First-principles data

Formula	Symmetry	System	Functional	Remark	Result
surface reaction HI* + O* → OH* + I* on the Si-terminated tetragonal WSi₂(112) surface	-	-	RPBE//rev-vdW-DF2	the surface itself rearranges	E_TS − E_IS, with the reactants adsorbed separately as the initial state 0.10 eV
bare α-Al2O3(0001)	-	etch step *OH + *OH → *O + H2O(g) (H2O forming from OH and a neighbouring OH; once the site has reacted with 2 HBr), 1.37 nm² cell	rev-vdW-DF2//r2SCAN+rVV10	not checked against measurements; the initial surface may have a lower form	activation energy E_a 1.40 eV; overall reaction barrier, taken as the greatest climb from any state to a later one on the energy profile including desorption 2.58 eV
surface reaction RhHCl₂(ads) + H(ads) → RhCl₂(ads) + H₂(ads) on Al/Rh-terminated RhAl(110)	-	-	harmonic transition-state theory on r2SCAN+rVV10//rev-vdW-DF2	the same calculation in rev-vdW-DF2 missed its lab check on barriers	log10 of the forward rate coefficient in s⁻¹ per surface site at 200 °C, for unit coverages of the reactants 4.7; log10 of the forward rate coefficient in s⁻¹ per surface site at 300 °C, for unit coverages of the reactants 6.3; log10 of the forward rate coefficient in s⁻¹ per surface site at 400 °C, for unit coverages of the reactants 7.3; log10 k_b (s⁻¹ per site, unit coverages) at 300 °C 7.9
the reaction BHCl2* → BHCl* + Cl* on Co(0001)	-	-	rev-vdW-DF2	this method missed its lab check	E_TS − E_IS, with the adsorbed reactant as initial state 0.11 eV; energy of the activated complex relative to the reactant in the gas phase -1.55 eV
amorphous In-Ga-Zn-O (In:Ga:Zn = 2:1:2)	-	Ga atom (bonded to 4 O; 3.35 Å from the defect) at an O vacancy holding one H (charge -1; as H on metal; the missing O was bonded to 3 In and 1 Ga; nearest metals Ga at 1.6 Å, In at 2.2 Å, In at 2.4 Å, In at 2.5 Å and Ga at 3.4 Å)	LAK on r2SCAN geometries	such values missed their lab check; a learned potential made the glass; it may ionize in a larger cell; metals trap two of the electrons, and in HSE06 such forms are almost never as stable as charge +1; includes a lasting rearrangement of the glass	C_Q(⁷¹Ga) 21.3 MHz
H/O/TiN(111) with a full O layer on the next-layer N sites and an H:O ratio of 1:3, H sitting on O	-	MoOF4 adsorbed, lateral cell area: 0.93 nm²	r2SCAN+rVV10	crowded by its periodic images; the adsorbed molecule is an ion	dipole moment change per cell upon adsorption (positive end outward = positive) -1.09 e Å; adsorption-induced change in work function, ΔW 2.13 eV; ZPE correction to E_ads -0.02 eV; harmonic-limit adsorption entropy at 250 °C, 1 bar -175 J/(mol K)
short-circuited thin-film capacitor of (001)-oriented P4mm BaTiO₃ contacted by the RuO₂ planes of two SrRuO₃(001) electrodes	-	9 cation planes thick, ending in BaO, cubic perovskite SrRuO3 strained to fit the film, abrupt single-domain model, polarity named as it started	r2SCAN+rVV10	not checked against measurements; the film is so thin that its interfaces distort its middle; the film lost most of its polarization as it relaxed	electric field across the film thickness (negative when opposing the polarisation) -0.4 MV/cm
an isolated pair of neutral Fe and Cu atoms	-	lowest electronic state found, the interaction energy over the bare nuclei's repulsion	scalar-relativistic r2SCAN	not checked against measurements	interatomic screening function at 1.2 Å separation 0.00317; interatomic screening function at 1.3 Å separation 0.00212; interatomic screening function at 1.4 Å separation 0.00133; interatomic screening function at 1.5 Å separation 0.000799; interatomic screening function at 1.6 Å separation 0.000424; interatomic screening function at 1.8 Å separation -2.94e-05
reaction N2H4* → 2 NH2* on Ir(111) precovered with 1.2 (MeCp) per nm²	-	simulation cell of 1.61 nm² in the surface plane	r2SCAN+rVV10//rev-vdW-DF2	the same calculation in rev-vdW-DF2 missed its lab check on clean surfaces' barriers	E_TS − E_IS, with the adsorbed reactant as initial state 0.34 eV; reverse barrier referenced to the products adsorbed separately 1.55 eV
cubic diamond (C)	-	boron interstitial defect, in the lowest-energy configuration along its migration path	DFT-r2SCAN	a rival form or path lies close; this method missed its lab check	defect relaxation volume in charge state +1 at E_F = E_VBM 11.5 Å³; relaxation volume for q = +1, E_F at the CBM 12.3 Å³
bare AlN(10-10)	-	band of the umbrella of CH3 bonded to N (mixed with the antisymmetric deformation of CH3 bonded to N; antisymmetric deformation of CH3 bonded to Si; the higher in wavenumber of 2 such; one mode per cell) at the reacting site after the step SiMe3(NMe2) → SiMe3* + NMe2*, 0.9 nm² cell	rev-vdW-DF2	the product may have lower forms	harm. freq. 1408 cm⁻¹
gaseous SbEt2	-	name: diethylantimony	ωB97M-V//ωB97X-D3(BJ)	-	positive-ion energy change on relaxing from the neutral's geometry -0.19 eV; energy change of the anion on relaxation from the neutral geometry -0.05 eV
the gas-phase reaction AlMe2Cl + H2O → AlMe2(OH) + HCl	-	-	PBE0-D3(BJ)	not checked against measurements	reaction enthalpy at 298 K 34.3 kJ/mol; ΔS_rxn at 298 K and 1 bar -1 J/(mol K)
rutile SnO₂	-	platinum-for-tin substitution, uncharged defects, concentration 1×10^20 cm^-3	HSE06 (partly with r2SCAN force constants) + T-matrix and Boltzmann transport	the same calculation in r2SCAN missed its lab check	κ_lat perpendicular to c at room temperature 36.8 W/mK; lattice thermal conductivity along the c axis at room temperature 54.6 W/mK
HCHO adsorbed on Al/Co-terminated CoAl(110)	-	-	optB88-vdW//rev-vdW-DF2	the same calculation in rev-vdW-DF2 missed its lab check	adsorption energy ΔE_ads (exothermic negative) -1.63 eV; ΔE_f (vs. CH₄(g), H₂O(g), H₂(g)) 0.63 eV
Si–H bond cleavage in SiF₃-H by H2O in aqueous solution	-	associative reaction in pure water with 3 more waters included explicitly	r2SCAN-D4/SMD//B3LYP-D4	this method missed its lab check; no saddle was found, so a constrained structure stands in for it; in ωB97M-V/SMD it lies below a neighboring minimum, so is no barrier from that side	G_rel of the 1st TS (forming Si–O bond, 25 °C, zero at separated reactants) 21.3 kJ/mol
m-ZrO₂ (011) slab in vacuum (P21/c, 8 cation layers)	-	HCl uptake: 1 per 38 Å² per face	r2SCAN on r2SCAN+rVV10 geometries	not checked against measurements	surface energy γ (mean of both faces, relative to the crystal and free HCl at 0 K) 0.5 J/m2; excess energy over the bulk monoclinic (P21/c) polymorph and free HCl molecules at 0 K 141.5 meV per cation; average adsorption energy E_ads per HCl molecule, referenced to the clean slab (negative if favourable) -2.630 eV
an isolated pair of neutral Co and Tc atoms	-	lowest electronic state found, the interaction energy over the bare nuclei's repulsion	scalar-relativistic r2SCAN	not checked against measurements; r2SCAN's free Co atom has a configuration that isn't the lowest in CCSD(T); r2SCAN's free Tc atom has a configuration that isn't the lowest in CCSD(T)	interatomic screening function at 0.9 Å separation 0.00931; interatomic screening function at 1 Å separation 0.00612; interatomic screening function at 1.1 Å separation 0.00395; interatomic screening function at 1.2 Å separation 0.00248; interatomic screening function at 1.3 Å separation 0.00150; interatomic screening function at 1.4 Å separation 0.000867
Ni	Fm3̄m	adsorbed atomic S on the (111) surface, unreconstructed, with the A step (close-packed, with a square microfacet), on the vicinal (557) surface with terraces 12.0 Å wide, one S per 7.3 Å of step, with S at the step, bonded to 2 Ni of the step's foot, 2 Ni of the step's edge and 1 Ni of the terrace	r2SCAN+rVV10 on rescaled PBEsol geometries	not checked against measurements; a single point with large forces left, so relaxing it would change the energy	relative energy ΔE with respect to the most favorable terrace site -0.61 eV
post-abstraction complex for WCl₅ + SiCl₃ → WCl₄ + SiCl₄ (gas phase)	-	triplet state	ωB97M-V//ωB97X-D3(BJ)	not checked against measurements; strong spin-orbit coupling is left out	relative enthalpy ΔH at 298 K (isolated reactants taken as zero) -231.9 kJ/mol
N_O in amorphous In-Ga-Zn-O (In:Ga:Zn = 1:2:1)	-	-	DFT-HSE06	a learned potential made the glass; not checked against measurements, and a related check on crystals missed; a single hole may be bound too weakly	standard deviation over sites of the effective correlation energy U 0.82 eV
tantalum silicide TaSi₂	P6₂22	silver interstitial defect	optB86b-vdW on r2SCAN geometries	not checked against measurements	E_sol(Ag) vs. bulk Ag 5.30 eV
β-Si₃N₄	P6₃/m	selenium-for-nitrogen substitution, N site, CN = 3 (Si), d_avg = 1.74 Å, M = 0 μB (q = -1), 1 μB (q = -2), metastable at q = -1	HISS	it has rearranged away from the named sites; one charge is never the lowest (negative U); this method missed its lab check	E(2-/1-) - E_VBM 4.93 eV; E_CBM - E(2-/1-) 1.69 eV
bixbyite In₂O₃	Ia3̄	magnesium–vacancy complex (Mg_{In}–V_{O}), charge +2, spin 1/2, on the In site with 6 O at a mean 2.19 Å, about C1 symmetry, nucleus: In with 6 O at 2.15 to 2.26 Å, 2.26 Å from the atom with the most spin	r2SCAN on HSE06 geometries	the isotropic part lacks core polarization	isotropic part of the ¹¹⁵In hyperfine interaction -60.3 MHz; axial component of the ¹¹⁵In hyperfine tensor, (A∥ − a_iso)/2 -1.80 MHz
gaseous WOF4(AsH3)	-	-	PBE0-D3(BJ)	-	dipole moment 3.41 D; E_HOMO -8.97 eV; theoretical HOMO-LUMO separation 5.57 eV; zero-point correction 96.5 kJ/mol; standard entropy S° at 298 K 446 J/(mol K); wavenumber of the strongest IR-active mode in the harmonic approximation 680 cm⁻¹
N_O in amorphous In-Ga-Zn-O (In:Ga:Zn = 3:1:1)	-	charge -1, as a nitride ion, with N bonded to Ga at 2.07 Å, In at 2.17 Å, In at 2.29 Å, In at 2.30 Å, In at 2.44 Å	DFT-r2SCAN	a learned potential made the glass	highest harmonic LVM wavenumber of the defect in a rigid host 544 cm⁻¹; net Bader charge of that nitrogen atom -1.58 e
gas-phase reaction InF3(NHMe2) → InF3 + HNMe2	-	-	r2SCAN-D4//PBE0-D3(BJ)	this method missed its lab check	reaction enthalpy for bond cleavage at 298 K 158.8 kJ/mol
zinc-blende InP	-	cobalt-for-indium substitution, q = -1, S = 3/2, without phonon–carrier scattering, n_def = 1×10²⁰ cm⁻³	r2SCAN + T-matrix and Boltzmann transport	this method missed its lab check on dopants that give free carriers; the defect's scattering is probably a little low; leaves out scattering by the defect's spin or reorientation	lattice thermal conductivity κ_L at room temperature for a boundary mean free path of 20 nm 3.93 W/mK; lattice thermal conductivity κ_L at room temperature for a boundary mean free path of 100 nm 9.25 W/mK; lattice thermal conductivity κ_L at room temperature for a boundary mean free path of 1000 nm 20.9 W/mK
bare ruthenium(0001)	-	tricarbonyl(1,3-cyclohexadiene)ruthenium adsorbed on a full inhibitor layer of pyridine (bound by pyridine → pyridine*; 2.5 per nm²), less one molecule per cell,, lateral cell area: 1.57 nm²	transition-state theory on optB88-vdW//r2SCAN+rVV10	not checked against measurements; with estimated vibrations	Arrhenius activation energy E_a,des for desorption of the intact molecule, T = 250 °C 3.23 eV; log10 of the rate coefficient for molecular desorption in s⁻¹ at 150 °C -17.6; log10 of the rate coefficient for molecular desorption in s⁻¹ at 250 °C -10.2; log10 of the rate coefficient for molecular desorption in s⁻¹ at 350 °C -5.3
an isolated pair of neutral Ar and Ba atoms	-	lowest electronic state found, relative to the separate atoms	scalar-relativistic CCSD(T)	not checked against measurements	interaction energy at a separation of 2.6 Å 0.977 eV; interaction energy at a separation of 2.8 Å 0.537 eV; interaction energy at a separation of 3 Å 0.322 eV; interaction energy at a separation of 3.25 Å 0.195 eV; interaction energy at a separation of 3.5 Å 0.128 eV; interaction energy at a separation of 3.75 Å 0.084 eV
bare NiSi (010) substrate (Pnma axes, b < a, c)	-	F atom (bonded to Mo; 4.3 Å above the adsorbate-free surface's top heavy atom; one of 2 alike) of intact adsorbed MoF6, areal coverage of 0.89 per square nanometer	r2SCAN ΔSCF on r2SCAN+rVV10 geometries	not checked against measurements; the thin slab distorts; the surface is metastable, as it has a lower form; partly dissociated, with a bond stretched by over 18%; at best metastable, as a reacted form is lower	F 1s initial-state shift vs. Mo-bound F in MoF₆(g), adsorbate-free surface work function added -2.46 eV
elementary step CH₃Br* + * → CH₃* + Br* on Mo(110)	-	-	harmonic transition-state theory on optB88-vdW//rev-vdW-DF2	the same calculation in rev-vdW-DF2 missed its lab check on barriers	log10(k_f/s⁻¹) at 200 °C 10.1; log10(k_f/s⁻¹) at 300 °C 10.6; log10(k_f/s⁻¹) at 400 °C 10.9; log10 k_b (s⁻¹ per site, unit coverages) at 300 °C -9.5; log10 γ at 300 °C, γ = reaction probability per gas-surface collision 0.0